Compound	Symmetry	System	Theory	Remark	Result	lab value
tetragonal Cu₂S₄SnZn	I-4, tetragonal	As_{Cu} defect (site 1 of 2), 1 in 8	r²SCAN+D3(BJ)	-	calculated largest spacing between adjacent energy levels near the Fermi level 0.291 eV; calculated ε(lowest unoccupied) − ε(highest occupied) 0.291 eV	-
cubic Co₇Ge₆Zr₄	Im-3m, cubic	neutral V_{Co} defect (4-fold site), 34-atom cell, from the pure elements	r²SCAN	-	ΔEf 1.43 eV	-
Mg2NbPd3	P4/mmm	(110) surface, 4.1 Å film	r²SCAN	-	mean nearest-neighbour (NN) spacing 2.686 angstrom; distance between the top and bottom atomic planes of the slab 2.463 angstrom; shortest interatomic distance d_min 2.650 angstrom	-
tetragonal Cu₂FeRh	I-4m2, tetragonal	(100) surface plane, 7.3 Å film	MACE-MPA-0 (machine-learned potential)	-	γ_surf 1.68 J m⁻²	-
monoclinic Ca₃Ni₂Sn₄	C2/m, monoclinic	-	HSE12	-	D(E) averaged from about 0.4 eV below to about 0.4 eV above EF 0.347 states/eV per atom	-
tetragonal AgGa₄Y₂Zn₃	P-4m2, tetragonal	In_{Zn} defect (4-fold site), 1 in 12	r²SCAN	-	a 4.141 angstrom; unit cell dimension c 10.82 angstrom; mean distance between the dopant and its 4 nearest neighbours 2.703 angstrom; atomic volume change ΔΩ/Ω0 1.175 %	-
monoclinic GeMgNb₂O₈	Cm, monoclinic	Mo_{Nb} defect (site 2 of 2), 1 in 8	HSE06	-	calculated ε(lowest unoccupied) − ε(highest occupied) 2.645 eV; total spin magnetic moment of the cell 1 μ_B; largest local magnetic moment (spin contribution) 0.492 μ_B	-
tetragonal Ag₂CuMg	I4/mmm, tetragonal	(100) surface plane, 8.0 Å film	HSE06	-	D(E) averaged from about 0.2 eV below to about 0.2 eV above EF 0.285 states/eV per atom	-
NaLiTiTeO6	R3	-	LAK	doubtful: it includes the strain energy of another functional's geometry	excess enthalpy over a mechanical mixture of R3 Na₂TiTeO₆ and R3 Li₂TiTeO₆ 7.736 meV/atom	-
rhombohedral CSb₂Ta₂	R-3m, rhombohedral	-	rVV10	-	minimum optical phonon frequency ω_min at the Γ point (imaginary modes negative) 54.32 1/cm	-
TiSTe	P2/m	sheet, 4 layers	HSE06+D3(BJ)	-	calculated band gap 0.00 eV	-
tetragonal GeHfV	P4/nmm, tetragonal	-	r²SCAN+SOC	-	volume 16.4 Å³/atom	-
Zr2AgIn	P4/mmm	-	HSE06	-	calculated band gap 0.00 eV	-
trigonal Cu₂P₂Sn	P-3m1, trigonal	(10-11) surface plane, 8.8 Å film	HSE06	-	calculated band gap 0.00 eV	-
tetragonal Fe₄Pd₄Rh	I4/mmm, tetragonal	-	r²SCAN	-	D(E) averaged from about 0.4 eV below to about 0.4 eV above EF 0.739 states/eV per atom; spin polarisation of the electronic states near the Fermi level -60.25 %; largest local magnetic moment (spin contribution) 3.323 μ_B	-
Hf3Te2	I4/mmm	sheet, 1 layer	HSE06+D3(BJ)	-	calculated band gap 0.00 eV	-
tetragonal Al₂HfSc₉	P4/mmm, tetragonal	-	TPSS	-	D(E) averaged from about 0.4 eV below to about 0.4 eV above EF 1.321 states/eV per atom	-
AlB2-type B₂Ti	-	(10-11) surface plane, 12.1 Å film	PBEsol	-	WF 4.61 eV	B2Ti (P6/mmm): work function 4.08 eV (extrapolated to 0 K from linear high-temperature dependence)
zinc-blende AlN	-	-	PBEsol	-	longitudinal sound speed in the polycrystalline material 10.51 km s⁻¹; transverse acoustic velocity vT in polycrystalline form 6.049 km s⁻¹; Debye temperature ΘD from the average sound velocity 913.8 K	AlN (P63mc): longitudinal speed of sound 11 km/s; AlN (wurtzite, P63mc): transverse speed of sound 6333 m/s, Debye temperature 950 K (0 K, calorimetric)
TaSiTe	P4/nmm	sheet, 1 layer	MS-PBEl	-	WF 4.17 eV	-
orthorhombic Au₅Ta	Amm2, orthorhombic	Zr_{Ta} defect, 1 in 6	PBEsol	-	substitutional energy -1.36 eV	-
Br₂Ga	-	(001)-cut slab, about 10 Å thick	HSEsol	-	EA 3.40 eV	-
CaCuSb	P63/mmc	(11-20) surface, 6.6 Å film	HSE06	-	EA 3.42 eV	-
A15 Cr₃Si	-	Fe_{Si} defect, 1 in 8	r²SCAN+rVV10	-	D(E) averaged from about 0.4 eV below to about 0.4 eV above EF 0.667 states/eV per atom; spin polarisation of the electronic states near the Fermi level -2.85 %; total spin magnetic moment of the cell 3.047 μ_B; largest local magnetic moment (spin contribution) 2.502 μ_B	-